Relaxed structures from a DFT study of interstitial Cu in MgZnO2 (Pmc21)

They can include metastable forms and reference structures, such as a clean host or a free molecule. Learned potentials proposed many of the starting structures, and made any amorphous part.

A periodic cell (CuMg16O32Zn16, charge +1), relaxed in r2SCAN with forces of up to 0.17 eV/Å left:
65
Lattice="-6.5291 5.614 5.1527 -6.5291 5.614 -5.1527 -6.5291 -5.614 5.1527" pbc="T T T"
Mg -6.497 4.676 -2.571
Mg -9.824 4.683 -2.543
O -8.158 3.772 -2.09
O -4.897 3.752 -1.98
O -9.764 6.54 -1.957
Mg -9.947 0.842 -0.393
Mg -6.543 0.944 -0.1
Zn -8.173 3.79 -0.077
Mg -3.295 0.979 0.018
Zn -11.396 3.707 0.005
Zn -4.93 3.728 -0.005
Mg -9.752 6.584 0.005
Zn -11.426 9.339 -0.008
O -8.269 1.83 0.127
Mg -12.907 6.448 0.26
O -11.381 1.808 0.549
O -4.957 1.847 0.596
O -9.783 4.703 0.598
O -6.555 4.7 0.584
O -11.341 7.499 0.638
O -13.001 10.346 0.627
O -13.043 4.572 0.668
Cu -8.997 1.474 1.747
Mg -9.795 -0.987 2.579
Mg -6.526 -0.933 2.58
Zn -14.677 1.858 2.573
Zn -11.445 1.879 2.568
Zn -4.86 1.853 2.58
Mg -13.058 4.581 2.619
Mg -9.776 4.66 2.577
Mg -6.503 4.707 2.557
Zn -14.661 7.499 2.562
Zn -11.362 7.494 2.611
O -16.341 6.482 2.83
O -8.149 -1.862 3.135
O -13.035 6.501 3.053
O -4.903 -1.866 3.174
O -13.04 0.923 3.167
O -14.702 3.731 3.194
O -11.393 3.741 3.163
O -4.907 3.747 3.151
O -9.772 6.52 3.209
O -9.783 0.903 3.304
O -8.121 3.912 3.3
O -6.349 0.842 3.404
Zn -7.78 2.065 3.552
Zn -8.139 -1.905 5.111
Mg -13.068 0.964 5.128
Zn -11.446 3.764 5.145
Mg -6.538 -4.64 5.155
Zn -14.703 3.753 5.185
Mg -9.807 0.922 5.313
Zn -8.178 3.937 5.343
O -8.083 1.886 5.612
O -8.174 -3.774 5.745
O -9.79 -0.991 5.689
O -11.451 1.88 5.684
O -16.34 4.738 5.727
O -14.667 1.871 5.756
O -13.069 4.732 5.753
O -9.862 4.737 5.805
Mg -9.784 -1.074 7.63
Zn -11.494 1.925 7.645
Zn -14.682 1.86 7.737
O -13.033 0.937 8.342

A periodic cell (CuMg16O32Zn16, charge +3, atomic moments summing to 1.9 μB), relaxed in r2SCAN:
65
Lattice="-6.5291 5.614 5.1527 -6.5291 5.614 -5.1527 -6.5291 -5.614 5.1527" pbc="T T T"
Mg -6.511 4.612 -2.686
O -8.143 3.734 -2.055
O -4.884 3.756 -1.977
O -9.752 6.463 -2.048
Zn -8.143 3.646 -0.127
Mg -9.848 6.585 -0.115
Mg -9.77 0.936 -0.011
Mg -6.514 0.931 -0.01
Mg -3.231 0.971 -0.032
Zn -11.43 3.744 -0.008
Zn -4.867 3.745 -0.008
Mg -13.04 6.611 -0.005
Zn -11.316 9.324 0.051
O -11.408 1.875 0.531
O -4.878 1.873 0.529
O -13.007 10.298 0.469
O -8.141 1.855 0.565
O -13.006 4.73 0.606
O -11.397 7.461 0.611
O -9.671 4.749 0.733
O -6.621 4.752 0.736
Cu -8.15 5.609 1.771
Mg -3.243 -0.999 2.466
Zn -14.667 1.836 2.52
Zn -11.459 1.821 2.517
Zn -4.827 1.821 2.514
Zn -8.136 1.897 2.529
Zn -14.67 7.45 2.548
Mg -9.805 -0.852 2.614
Mg -6.481 -0.854 2.613
Mg -13.101 4.649 2.576
Mg -16.244 4.652 2.577
Zn -11.424 7.484 2.568
Mg -10.022 4.521 2.774
Mg -6.264 4.526 2.773
O -8.143 3.929 3.027
O -13.059 0.846 3.107
O -9.667 6.484 3.073
O -4.871 -1.857 3.174
O -8.144 -1.66 3.241
O -9.778 1.03 3.171
O -6.501 1.026 3.173
O -11.592 3.641 3.222
O -4.695 3.643 3.222
O -14.673 3.682 3.203
O -16.318 6.523 3.169
O -13.028 6.517 3.171
Mg -12.967 0.972 5.039
Mg -6.522 -4.646 5.121
Mg -9.772 0.999 5.146
Zn -8.137 3.759 5.129
Zn -8.149 -1.792 5.226
Zn -11.486 3.712 5.202
Zn -14.674 3.76 5.163
O -9.797 4.686 5.619
O -8.141 -3.71 5.671
O -8.142 1.907 5.71
O -9.819 -0.881 5.759
O -14.673 1.697 5.831
O -11.416 1.848 5.764
O -16.266 4.689 5.805
O -13.073 4.682 5.804
Zn -11.401 1.871 7.721
Zn -14.675 2.185 7.878
O -13.156 0.873 8.228

A periodic cell (CuMg16O32Zn16, charge -1), relaxed in r2SCAN:
65
Lattice="-6.5291 5.614 5.1527 -6.5291 5.614 -5.1527 -6.5291 -5.614 5.1527" pbc="T T T"
Mg -6.509 4.698 -2.65
O -8.133 3.683 -2.226
O -4.921 3.777 -1.988
O -9.816 6.523 -1.963
Zn -7.682 3.156 -0.441
Mg -6.453 0.783 0.038
Mg -9.813 0.899 0.01
Mg -13.062 1.029 0.026
Zn -4.908 3.741 0.005
Zn -11.426 3.754 0.019
Mg -9.922 6.717 -0.021
Zn -11.453 9.394 0.03
Mg -3.249 0.997 0.061
O -13.076 10.378 0.547
O -8.118 1.634 0.615
O -11.4 1.876 0.592
O -4.915 1.85 0.599
O -13.085 4.69 0.606
O -11.531 7.545 0.63
O -10.082 4.934 0.797
O -6.39 4.864 0.758
Cu -8.252 4.952 0.78
Zn -14.707 7.334 2.466
Mg -9.792 -0.963 2.595
Mg -6.53 -0.99 2.637
Mg -3.265 -0.954 2.578
Zn -14.704 1.86 2.619
Zn -11.411 1.862 2.573
Zn -8.16 1.88 2.588
Zn -4.928 1.861 2.574
Mg -13.079 4.619 2.565
Zn -11.457 7.487 2.616
Mg -6.492 4.685 2.749
Mg -9.896 4.694 2.761
O -8.175 -1.877 3.18
O -4.871 -1.867 3.194
O -13.054 0.919 3.179
O -9.797 0.908 3.176
O -6.532 0.892 3.188
O -14.707 3.743 3.191
O -11.488 3.714 3.226
O -4.88 3.722 3.204
O -8.192 3.771 3.183
O -16.333 6.488 3.196
O -13.067 6.477 3.214
O -9.814 6.582 3.264
Mg -9.807 0.921 5.132
Mg -6.543 0.934 5.143
Mg -13 1.07 5.129
Zn -8.178 -1.865 5.161
Zn -11.399 3.732 5.203
Zn -8.173 3.745 5.196
Zn -14.705 3.757 5.176
O -14.72 1.842 5.74
O -8.18 1.832 5.669
O -8.159 -3.725 5.792
O -9.807 -0.931 5.765
O -11.372 1.875 5.77
O -13.045 4.586 5.833
O -16.34 4.667 5.789
O -9.799 4.732 5.755
Mg -9.807 -0.987 7.728
Zn -14.71 1.858 7.748
Zn -11.415 1.861 7.752
O -13.063 0.968 8.382

A periodic cell (CuMg16O32Zn16, charge +2, atomic moments summing to 1 μB), relaxed in r2SCAN:
65
Lattice="-6.5291 5.614 5.1527 -6.5291 5.614 -5.1527 -6.5291 -5.614 5.1527" pbc="T T T"
Mg -6.566 4.625 -2.634
O -8.188 3.715 -2.039
O -4.931 3.804 -1.996
O -9.792 6.503 -1.989
Mg -9.794 0.83 -0.138
Zn -11.481 3.84 -0.104
Zn -8.101 3.842 -0.104
Mg -13.017 0.99 0.009
Mg -6.57 0.991 0.01
Zn -4.904 3.754 -0.016
Mg -9.791 6.595 -0.017
Zn -11.428 9.34 0.004
Mg -3.264 1.055 0.076
Mg -13.013 6.547 0.054
O -13.074 10.323 0.545
O -4.951 1.886 0.612
O -13.05 4.685 0.63
O -6.532 4.685 0.631
O -11.409 7.476 0.62
O -11.286 1.908 0.661
O -8.305 1.913 0.663
O -9.79 4.717 0.659
Cu -9.795 2.806 1.652
Mg -6.487 -0.987 2.518
Mg -3.262 -0.959 2.5
Zn -14.679 7.452 2.516
Mg -9.791 -0.985 2.571
Zn -14.718 1.882 2.582
Zn -4.866 1.884 2.583
Mg -13.032 4.635 2.589
Mg -6.547 4.636 2.59
Zn -11.46 7.545 2.6
Mg -9.787 4.957 2.7
Zn -11.557 1.683 2.823
Zn -8.027 1.692 2.824
O -11.287 3.679 3.029
O -8.287 3.685 3.037
O -4.865 -1.898 3.114
O -16.32 6.498 3.079
O -8.122 -1.809 3.157
O -13.168 0.837 3.233
O -6.417 0.839 3.231
O -9.79 0.892 3.216
O -14.666 3.744 3.176
O -4.913 3.745 3.177
O -13.064 6.525 3.189
O -9.79 6.739 3.275
Zn -8.151 -1.86 5.137
Zn -11.411 3.754 5.124
Zn -8.172 3.755 5.126
Mg -13.1 0.934 5.208
Mg -9.791 0.917 5.206
Zn -14.683 3.726 5.156
O -9.792 -0.955 5.745
O -11.44 1.871 5.666
O -8.142 1.87 5.667
O -13.038 4.71 5.696
O -9.793 4.733 5.662
O -8.106 -3.729 5.764
O -14.703 1.862 5.774
O -16.32 4.666 5.752
Mg -9.79 -1.016 7.701
Zn -11.43 1.84 7.668
Zn -14.65 1.932 7.753
O -13.045 0.913 8.34

A periodic cell (CuMg16O32Zn16, charge +3, atomic moments summing to 1.9 μB), relaxed in r2SCAN:
65
Lattice="-6.5291 5.614 5.1527 -6.5291 5.614 -5.1527 -6.5291 -5.614 5.1527" pbc="T T T"
Mg -9.781 4.613 -2.57
Mg -6.526 4.553 -2.504
O -8.169 3.685 -2.002
O -4.848 3.709 -2.017
O -9.817 6.505 -2.044
Mg -9.791 6.584 -0.057
Mg -9.743 0.959 0.012
Mg -6.566 0.957 0.031
Zn -8.17 3.746 -0.012
Zn -11.372 3.764 -0.025
Zn -4.879 3.75 -0.035
Zn -11.414 9.356 0.004
Mg -13.012 6.475 0.072
Mg -3.464 1.018 0.189
O -6.515 4.736 0.458
O -13.036 4.59 0.63
O -9.762 4.742 0.591
O -11.4 7.471 0.635
O -13.144 10.339 0.564
O -8.15 1.904 0.668
O -5.023 1.93 0.665
O -11.226 1.963 0.717
Mg -12.845 1.048 0.83
Mg -6.422 4.611 2.403
Mg -9.811 4.654 2.53
Mg -9.76 -0.941 2.589
Mg -6.514 -0.943 2.607
Zn -8.111 1.853 2.628
Zn -4.954 1.883 2.644
Mg -16.302 4.616 2.603
Mg -13.028 4.621 2.601
Zn -11.391 7.451 2.602
Zn -14.761 1.881 2.653
Zn -11.197 1.963 2.714
Zn -14.676 7.395 2.665
O -12.998 0.93 2.936
O -4.89 -1.9 3.147
O -8.141 -1.874 3.157
O -14.663 3.722 3.167
O -4.887 3.75 3.194
O -16.347 6.494 3.194
O -12.996 6.499 3.213
O -9.7 0.909 3.29
O -6.53 0.917 3.262
O -11.382 3.795 3.252
O -8.099 3.924 3.28
O -9.614 6.485 3.328
Cu -7.966 5.695 4.336
Mg -13.028 0.987 5.012
Zn -8.127 -1.925 5.123
Zn -11.427 3.743 5.222
Zn -14.681 3.794 5.161
Mg -9.787 0.845 5.255
Zn -8.193 3.473 5.317
O -8.135 -3.936 5.642
O -14.666 1.869 5.625
O -9.701 4.708 5.725
O -9.76 -1.04 5.785
O -8.134 1.694 5.839
O -11.422 1.838 5.769
O -16.331 4.706 5.77
O -13.041 4.705 5.789
Zn -14.653 1.973 7.56
Zn -11.443 1.838 7.775
O -13.139 0.846 8.305

A periodic cell (CuMg16O32Zn16, charge +3, atomic moments summing to 1.9 μB), relaxed in r2SCAN with forces of up to 0.19 eV/Å left:
65
Lattice="-6.5291 5.614 5.1527 -6.5291 5.614 -5.1527 -6.5291 -5.614 5.1527" pbc="T T T"
Mg -6.497 4.645 -2.481
O -8.159 3.7 -2.044
O -9.808 6.462 -2.006
O -4.886 3.729 -1.919
Mg -9.81 0.934 -0.062
Mg -3.278 0.878 0.011
Mg -6.589 0.952 -0.026
Zn -4.945 3.605 0.05
Zn -11.443 3.745 -0.046
Zn -8.179 3.75 -0.042
Mg -9.802 6.564 -0.029
Mg -13.063 6.529 0.054
Zn -11.375 9.312 0.052
O -9.813 4.681 0.543
O -4.931 1.728 0.613
O -11.412 1.869 0.559
O -8.208 1.872 0.561
O -13.077 4.634 0.638
O -6.546 4.639 0.642
O -11.437 7.444 0.626
O -12.927 10.36 0.698
Zn -11.537 1.782 2.483
Zn -8.078 1.773 2.485
Mg -9.821 4.738 2.474
Mg -9.811 -0.957 2.636
Mg -3.283 -1.021 2.582
Zn -14.699 1.795 2.589
Zn -4.914 1.8 2.59
Mg -13.066 4.584 2.61
Mg -6.576 4.582 2.612
Zn -14.7 7.43 2.61
Zn -11.419 7.476 2.605
Mg -6.595 -0.969 2.678
Mg -16.345 4.488 2.687
O -4.934 -1.918 3.104
O -16.341 6.44 3.084
O -13.072 6.479 3.149
O -8.208 -1.884 3.238
O -13.058 0.893 3.245
O -6.552 0.895 3.249
O -14.664 3.661 3.236
O -4.971 3.665 3.232
O -9.804 6.515 3.205
O -8.323 3.647 3.293
O -11.335 3.669 3.278
O -9.805 1.016 3.362
Cu -9.823 2.77 4.342
Mg -6.501 -4.668 5.119
Zn -8.152 -2.016 5.207
Mg -13.061 0.916 5.202
Zn -14.778 3.687 5.209
Mg -9.786 0.617 5.435
Zn -11.712 3.837 5.371
Zn -7.918 3.81 5.388
O -11.309 1.887 5.656
O -8.262 1.866 5.696
O -9.815 4.496 5.671
O -8.153 -3.89 5.766
O -14.691 1.823 5.777
O -16.338 4.726 5.815
O -9.812 -1.197 5.884
O -13.236 4.752 5.859
Zn -11.446 1.816 7.754
Zn -14.718 1.864 7.756
O -13.069 0.864 8.292

A periodic cell (CuMg16O32Zn16, charge +2, atomic moments summing to 0.9 μB), relaxed in r2SCAN with forces of up to 0.13 eV/Å left:
65
Lattice="-6.5291 5.614 5.1527 -6.5291 5.614 -5.1527 -6.5291 -5.614 5.1527" pbc="T T T"
Mg -9.835 4.627 -2.526
Mg -6.541 4.629 -2.529
O -4.817 3.806 -1.99
O -8.18 3.764 -1.946
O -9.862 6.499 -1.924
Mg -9.8 1.099 -0.152
Zn -11.567 9.286 -0.134
Mg -13.056 0.935 0.023
Mg -3.277 0.942 0.015
Mg -6.557 1.035 0.031
Zn -4.967 3.735 0.037
Zn -11.432 3.755 0.039
Zn -8.186 3.753 0.032
Mg -13.052 6.565 0.016
Mg -9.839 6.554 0.037
O -11.421 1.849 0.642
O -8.21 1.869 0.649
O -4.89 1.878 0.585
O -9.81 4.691 0.629
O -6.55 4.705 0.598
O -11.438 7.501 0.615
O -13.035 10.307 0.651
O -12.992 4.747 0.772
Mg -10.02 -0.891 2.035
Mg -6.537 -0.928 2.456
Zn -14.653 7.529 2.547
Zn -4.925 1.838 2.564
Zn -11.423 1.856 2.626
Zn -8.17 1.851 2.634
Mg -9.77 4.656 2.589
Mg -6.586 4.674 2.559
Zn -11.403 7.517 2.599
O -8.315 -1.758 2.685
Zn -14.716 1.676 2.739
Mg -16.372 4.704 2.826
Mg -12.932 4.75 2.796
O -14.64 3.718 3.026
O -4.971 3.729 3.073
O -16.353 6.645 3.052
O -4.985 -1.839 3.208
O -13.013 0.885 3.212
O -6.551 0.88 3.191
O -11.349 3.701 3.209
O -8.171 3.726 3.193
O -9.795 6.535 3.193
O -13.047 6.631 3.23
O -9.742 0.692 3.3
Cu -9.051 -1.117 4.202
Zn -14.658 3.722 5.118
Mg -13.074 0.954 5.171
Zn -11.383 3.777 5.186
Zn -8.156 3.78 5.176
O -16.37 4.744 5.277
Mg -9.841 1.084 5.352
O -13.056 4.735 5.621
O -14.72 1.865 5.686
O -8.136 1.891 5.725
O -8.171 -3.824 5.835
O -11.505 1.917 5.768
O -9.783 4.702 5.81
O -9.79 -0.878 5.873
Zn -7.962 -1.988 6.118
Zn -14.735 1.862 7.687
Zn -11.531 1.915 7.744
O -13.127 0.936 8.354

A periodic cell (CuMg16O32Zn16, charge +2, atomic moments summing to 1 μB), relaxed in r2SCAN:
65
Lattice="-6.5291 5.614 5.1527 -6.5291 5.614 -5.1527 -6.5291 -5.614 5.1527" pbc="T T T"
Mg -6.534 4.643 -2.565
O -4.905 3.723 -2.013
O -8.174 3.781 -1.959
O -9.92 6.48 -1.838
Cu -11.464 5.632 -0.861
Mg -6.543 1.005 -0.075
Mg -3.28 1.022 -0.077
Mg -13.096 0.902 0.042
Mg -9.793 0.883 0.031
Zn -8.136 3.759 0.019
Zn -4.883 3.783 -0.02
Zn -11.43 9.334 -0.027
Zn -11.324 3.529 0.212
Mg -9.59 6.636 0.216
O -4.911 1.892 0.547
O -12.947 4.785 0.485
O -11.448 7.322 0.457
O -8.181 1.863 0.575
O -9.786 4.702 0.641
O -6.512 4.721 0.609
O -13.06 10.248 0.613
O -11.442 1.726 0.655
Mg -3.205 -0.96 2.476
Mg -6.626 -0.926 2.484
Zn -4.966 1.972 2.486
Mg -13.056 4.678 2.526
Zn -11.447 7.48 2.542
Mg -9.811 -0.964 2.581
Zn -11.461 1.823 2.649
Zn -14.713 1.884 2.592
Zn -8.218 1.898 2.551
Mg -9.79 4.66 2.623
Mg -6.529 4.697 2.581
Zn -14.769 7.521 2.648
O -11.446 3.742 3.114
O -14.697 3.768 3.109
O -13.09 6.554 3.09
O -9.788 6.571 3.088
O -8.173 -1.834 3.186
O -4.907 -1.692 3.24
O -13.121 0.905 3.198
O -9.81 0.912 3.195
O -6.568 0.949 3.231
O -8.149 3.762 3.157
O -4.899 3.777 3.157
O -16.38 6.561 3.222
Zn -8.152 -1.849 5.149
Zn -14.663 3.796 5.099
Zn -11.455 3.787 5.114
Zn -8.203 3.807 5.127
Mg -13.02 0.975 5.167
Mg -9.868 0.986 5.164
Mg -6.792 1.124 5.255
O -9.773 -0.888 5.748
O -13.061 4.766 5.701
O -9.827 4.775 5.689
O -8.182 -3.734 5.767
O -11.447 1.941 5.793
O -14.559 1.964 5.79
O -8.347 1.979 5.822
O -16.329 4.622 5.758
Mg -9.808 -0.915 7.718
Zn -14.637 1.915 7.773
Zn -11.453 1.907 7.766
O -13.049 0.948 8.383

A periodic cell (CuMg16O32Zn16, charge +1), relaxed in r2SCAN:
65
Lattice="-6.5291 5.614 5.1527 -6.5291 5.614 -5.1527 -6.5291 -5.614 5.1527" pbc="T T T"
Mg -6.541 4.588 -2.508
O -9.815 6.471 -2.094
O -8.185 3.717 -1.956
O -4.875 3.718 -1.977
Mg -9.875 6.47 -0.167
Mg -9.782 0.933 0.006
Mg -3.261 0.921 0.015
Mg -6.538 0.95 -0.024
Zn -11.432 3.688 0.002
Zn -8.182 3.718 0.03
Zn -4.92 3.73 0.013
Zn -11.417 9.307 -0.012
Mg -12.974 0.814 0.227
O -8.155 1.84 0.602
O -4.902 1.844 0.551
O -13.062 4.672 0.574
O -9.816 4.676 0.596
O -6.546 4.698 0.614
O -11.404 7.421 0.588
O -11.38 1.843 0.656
O -13.046 10.172 0.691
Zn -8.858 7.562 2.156
Mg -3.262 -1.019 2.528
Mg -6.502 -0.882 2.515
Zn -4.909 1.853 2.522
Mg -13.057 4.633 2.55
Mg -9.835 -0.903 2.579
Zn -14.699 1.829 2.578
Zn -11.414 1.861 2.628
Zn -8.161 1.871 2.579
Mg -9.821 4.61 2.569
Mg -6.509 4.615 2.592
Zn -14.688 7.473 2.562
Zn -11.567 7.473 2.568
O -4.915 -1.889 3.147
O -8.184 -1.847 3.125
O -13.059 0.873 3.146
O -14.691 3.719 3.101
O -9.779 0.923 3.203
O -6.526 0.93 3.179
O -11.449 3.732 3.17
O -4.881 3.693 3.163
O -8.166 3.755 3.156
O -16.253 6.484 3.194
O -13.105 6.486 3.172
O -9.943 6.474 3.198
Cu -7.03 -3.273 3.402
Mg -13.077 0.939 5.127
Mg -6.537 0.939 5.142
Zn -11.429 3.733 5.144
Zn -8.153 3.709 5.14
Zn -14.687 3.793 5.068
Mg -9.793 0.94 5.155
Zn -8.196 -1.878 5.271
O -14.783 1.844 5.544
O -8.127 -3.802 5.724
O -11.443 1.837 5.725
O -8.164 1.831 5.738
O -13.067 4.688 5.721
O -9.788 4.652 5.726
O -9.818 -0.931 5.758
O -16.324 4.661 5.766
Mg -9.807 -0.983 7.732
Zn -11.272 1.82 7.678
O -12.734 0.738 8.552

A periodic cell (CuMg16O32Zn16, charge +1), relaxed in r2SCAN with forces of up to 0.14 eV/Å left:
65
Lattice="-6.5291 5.614 5.1527 -6.5291 5.614 -5.1527 -6.5291 -5.614 5.1527" pbc="T T T"
Mg -6.535 4.571 -2.558
Mg -9.783 4.72 -2.576
O -8.201 3.753 -1.99
O -4.906 3.74 -1.926
O -9.824 6.56 -1.944
Mg -6.52 1.024 -0.035
Mg -3.282 1.029 -0.038
Zn -8.154 3.769 -0.012
Mg -13.075 6.626 0.024
Mg -9.8 6.621 0.017
Zn -11.431 9.363 -0.014
Zn -11.436 3.811 0.104
Zn -4.907 3.786 0.058
Mg -13.195 0.886 0.277
Mg -9.666 0.883 0.275
O -11.43 1.83 0.483
O -9.784 4.732 0.547
O -8.095 1.926 0.633
O -4.902 1.895 0.596
O -13.085 4.737 0.553
O -6.545 4.755 0.616
O -11.435 7.49 0.598
O -13.079 10.22 0.649
Mg -13.115 4.717 2.509
Mg -9.751 4.721 2.503
Mg -9.806 -1.038 2.6
Mg -6.566 -0.877 2.586
Zn -14.763 1.913 2.601
Zn -11.435 1.873 2.619
Zn -8.114 1.917 2.604
Zn -4.904 1.904 2.576
Mg -16.308 4.666 2.595
Mg -6.556 4.67 2.593
Zn -14.749 7.488 2.583
Zn -11.432 7.493 2.574
O -11.432 3.818 2.934
O -13.099 0.886 3.004
O -9.773 0.889 3.018
O -8.141 -1.858 3.164
O -4.912 -1.857 3.182
O -6.517 0.958 3.216
O -14.673 3.771 3.181
O -8.193 3.777 3.177
O -4.904 3.795 3.154
O -13.076 6.559 3.154
O -9.786 6.563 3.152
O -16.206 6.447 3.413
Zn -11.419 4.021 4.852
Mg -13.112 0.936 5.002
Mg -9.773 0.947 5.019
Zn -8.187 -1.838 5.141
O -11.447 1.916 5.202
Zn -14.658 3.746 5.164
Zn -8.202 3.747 5.159
O -14.657 1.858 5.743
O -8.218 1.862 5.747
O -13.041 4.763 5.736
O -9.811 4.768 5.732
O -8.238 -3.681 5.783
O -9.799 -0.857 5.771
O -16.313 4.606 5.806
Cu -11.502 2.734 6.804
Zn -14.641 1.878 7.733
O -13.181 0.837 8.566
Zn -11.425 1.542 8.712

A periodic cell (CuMg16O32Zn16, charge +3, atomic moments summing to 1.9 μB), relaxed in r2SCAN with forces of up to 0.17 eV/Å left:
65
Lattice="-6.5291 5.614 5.1527 -6.5291 5.614 -5.1527 -6.5291 -5.614 5.1527" pbc="T T T"
Mg -6.564 4.698 -2.6
O -8.214 3.843 -1.994
O -4.915 3.841 -1.995
O -9.995 6.427 -1.899
Zn -11.371 3.791 -0.118
Mg -9.858 0.982 0.007
Mg -3.295 0.977 -0.001
Zn -8.201 3.772 -0.016
Zn -4.927 3.767 -0.015
Mg -13.101 6.516 0.038
Zn -11.482 9.319 -0.011
Mg -6.575 1.077 0.083
Mg -9.883 6.535 0.072
O -6.564 4.721 0.536
O -8.255 1.904 0.629
O -4.893 1.9 0.629
O -9.842 4.671 0.64
O -11.497 7.452 0.628
O -13.094 10.282 0.594
O -11.599 1.913 0.682
O -13.091 4.533 0.771
Cu -13.106 2.791 1.74
Mg -9.789 -0.995 2.514
Mg -6.567 -0.982 2.483
Mg -3.345 -0.999 2.521
Mg -6.559 4.621 2.513
Zn -8.132 1.875 2.604
Zn -5.011 1.87 2.603
Mg -16.348 4.652 2.599
Mg -9.823 4.652 2.598
Zn -14.755 7.58 2.602
Zn -11.444 7.582 2.595
Zn -15.016 1.74 2.742
Zn -11.19 1.761 2.767
Mg -13.076 4.934 2.849
O -13.101 1.093 3.046
O -8.17 -1.916 3.11
O -4.965 -1.918 3.109
O -14.607 3.678 3.061
O -11.543 3.698 3.096
O -9.681 0.819 3.247
O -6.572 0.837 3.215
O -8.194 3.742 3.171
O -4.922 3.739 3.164
O -16.356 6.546 3.188
O -9.842 6.546 3.18
O -13.097 6.754 3.279
Mg -6.582 -4.779 5.025
Zn -8.298 -1.828 5.036
Mg -13.099 0.977 5.117
Zn -8.177 3.7 5.149
Mg -9.784 0.921 5.22
Zn -14.729 3.741 5.155
Zn -11.441 3.743 5.16
O -13.09 4.736 5.625
O -14.75 1.862 5.659
O -11.446 1.86 5.66
O -16.357 4.697 5.688
O -9.823 4.7 5.699
O -8.106 -3.715 5.817
O -9.819 -0.941 5.795
O -8.173 1.836 5.786
Zn -14.729 1.819 7.662
Zn -11.467 1.817 7.661
O -13.098 0.887 8.247

A periodic cell (CuMg16O32Zn16, charge +2, atomic moments summing to 1 μB), relaxed in r2SCAN:
65
Lattice="-6.5291 5.614 5.1527 -6.5291 5.614 -5.1527 -6.5291 -5.614 5.1527" pbc="T T T"
Mg -6.532 4.629 -2.617
O -8.217 3.74 -1.982
O -4.93 3.711 -1.993
O -9.821 6.55 -2.005
Cu -9.751 2.773 -0.968
Mg -3.304 0.989 -0.071
Mg -6.589 0.957 -0.023
Zn -4.858 3.723 -0.02
Mg -9.815 6.556 -0.038
Zn -11.467 9.259 -0.015
Zn -7.985 3.936 0.137
Mg -9.884 0.664 0.158
Zn -11.586 3.81 0.194
O -8.348 1.938 0.387
O -11.413 1.855 0.523
O -9.798 4.641 0.55
O -4.952 1.855 0.556
O -13.16 4.743 0.61
O -6.402 4.772 0.642
O -11.475 7.392 0.555
O -13.07 10.285 0.563
Mg -3.228 -0.844 2.418
Zn -14.614 7.425 2.432
Zn -11.454 1.841 2.549
Zn -8.187 1.855 2.513
Zn -4.913 1.881 2.535
Zn -11.451 7.453 2.536
Mg -9.78 -1.072 2.619
Mg -6.477 -1.009 2.559
Zn -14.715 1.881 2.557
Mg -13.1 4.665 2.588
Mg -9.802 4.657 2.556
Mg -6.496 4.663 2.61
O -9.797 0.867 3.046
O -13.079 0.892 3.116
O -6.562 0.892 3.075
O -11.447 3.733 3.073
O -8.155 3.727 3.06
O -9.81 6.526 3.12
O -4.719 -1.952 3.218
O -8.098 -1.905 3.166
O -4.882 3.745 3.163
O -14.711 3.752 3.164
O -13.084 6.525 3.172
O -16.348 6.556 3.245
Mg -9.809 0.949 5.04
Mg -6.57 -4.667 5.143
Zn -8.208 -1.897 5.141
Mg -13.037 0.98 5.078
Mg -6.576 0.959 5.057
Zn -14.67 3.664 5.141
Zn -11.44 3.77 5.067
Zn -8.169 3.757 5.065
O -9.802 4.713 5.636
O -8.195 -3.762 5.727
O -9.796 -0.887 5.732
O -14.683 1.787 5.709
O -11.41 1.889 5.664
O -8.199 1.875 5.653
O -13.065 4.682 5.741
O -16.335 4.475 5.816
Zn -11.514 1.767 7.594
Mg -9.798 -0.96 7.706
Zn -14.705 1.842 7.688
O -13.073 0.916 8.333

A periodic cell (CuMg16O32Zn16, charge +2, atomic moments summing to 1 μB), relaxed in r2SCAN:
65
Lattice="-6.5291 5.614 5.1527 -6.5291 5.614 -5.1527 -6.5291 -5.614 5.1527" pbc="T T T"
Mg -6.563 4.676 -2.591
O -4.944 3.735 -2.019
O -8.191 3.757 -2.011
O -9.787 6.541 -1.935
Zn -11.479 3.782 -0.05
Mg -3.23 0.963 -0.004
Zn -8.19 3.684 -0.044
Zn -4.909 3.776 -0.046
Mg -9.833 6.487 0.03
Zn -11.473 9.339 0.007
Mg -6.306 1.024 0.137
Mg -10.068 0.998 0.2
O -8.189 1.649 0.409
O -13.096 4.746 0.535
O -4.763 1.947 0.646
O -11.614 1.95 0.641
O -9.811 4.604 0.598
O -6.572 4.606 0.603
O -11.456 7.447 0.58
O -13.092 10.322 0.59
Zn -8.188 1.831 2.528
Mg -12.998 4.662 2.471
Zn -14.699 7.57 2.465
Mg -9.831 -0.984 2.59
Mg -6.557 -0.975 2.559
Mg -3.285 -0.937 2.559
Zn -14.717 1.875 2.606
Zn -11.534 1.897 2.625
Zn -4.861 1.891 2.626
Mg -9.81 4.621 2.573
Mg -6.569 4.624 2.577
Zn -11.429 7.477 2.558
O -8.186 -1.892 3.12
O -4.912 -1.872 3.121
O -9.848 0.927 3.062
O -6.539 0.921 3.072
O -8.189 3.688 3.123
O -13.122 0.925 3.223
O -11.451 3.76 3.182
O -4.93 3.758 3.182
O -14.726 3.949 3.233
O -13.086 6.517 3.244
O -9.829 6.498 3.181
O -16.309 6.492 3.272
Cu -14.723 5.658 4.231
Mg -6.617 -4.65 5.146
Zn -8.188 -1.842 5.116
Mg -9.821 0.991 5.056
Mg -6.559 0.984 5.061
Zn -8.189 3.766 5.119
Mg -13.068 0.877 5.189
Zn -11.446 3.734 5.155
Zn -14.743 3.544 5.341
O -9.817 -0.865 5.675
O -11.445 1.843 5.745
O -8.19 1.868 5.681
O -13.132 4.709 5.705
O -9.823 4.705 5.74
O -8.188 -3.69 5.792
O -14.716 1.729 5.786
O -16.341 4.684 5.753
Mg -9.915 -0.964 7.612
Zn -11.454 1.864 7.724
Zn -14.716 1.815 7.776
O -13.062 0.89 8.33
